Calculated properties

Formula, System, Method, Remark, Result
the reaction CHCHCCHCHC* → CHCHCCHCH* + C* on Rh(100), -, harmonic transition-state theory on r²SCAN+rVV10//rev-vdW-DF2, the same calculation in rev-vdW-DF2 missed its lab check on barriers, "decadic logarithm of the forward rate coefficient in s⁻¹ at 200 °C 6.3; decadic logarithm of the forward rate coefficient in s⁻¹ at 300 °C 7.5; decadic logarithm of the forward rate coefficient in s⁻¹ at 400 °C 8.3; log10 of the reverse rate constant in s⁻¹ at 300 °C, per site at unit coverages -0.2"
the reaction Hf(N(CH3)2)2(NH3)* → Hf(N(CH3)2)2* + NH3* on Hf/N-terminated HfN(100), -, harmonic transition-state theory on RPBE//rev-vdW-DF2, "only an estimate, as no saddle converged", "decadic logarithm of the forward rate coefficient in s⁻¹ at 200 °C 3.9; decadic logarithm of the forward rate coefficient in s⁻¹ at 300 °C 5.5; decadic logarithm of the forward rate coefficient in s⁻¹ at 400 °C 6.6; log10 of the reverse rate constant in s⁻¹ at 300 °C, per site at unit coverages 5.3"
reaction Si2Cl6* → 2 SiCl3* on Si-terminated CoSi2(111) precovered with 2.7 (EtCp) per nm², A = 1.49 nm², harmonic transition-state theory on RPBE//rev-vdW-DF2, "only an estimate, as no saddle converged; may be too fast, as any rise to the separated fragments isn't counted; the reactant is unbound in this method, so this means little", decadic logarithm of the forward rate coefficient in s⁻¹ at 200 °C -10.7; decadic logarithm of the forward rate coefficient in s⁻¹ at 300 °C -6.3; decadic logarithm of the forward rate coefficient in s⁻¹ at 400 °C -3.2
"dissociation of adsorbed RuF4 into adsorbed RuF3 and F on the C-covered, Al-terminated RuAl(100) surface (7.4 C nm⁻²)", A = 1.07 nm², harmonic transition-state theory on rev-vdW-DF2, this method missed its lab check on clean surfaces' barriers; the surface itself rearranges; the layer rearranges into a lower form than its reference; the layer has a lower arrangement that the search missed; counts from the reactant's rearranged layer; the search may have missed a lower arrangement of the layer; further bonds break past the saddle, decadic logarithm of the forward rate coefficient in s⁻¹ at 200 °C 9.7; decadic logarithm of the forward rate coefficient in s⁻¹ at 300 °C 10.3; decadic logarithm of the forward rate coefficient in s⁻¹ at 400 °C 10.8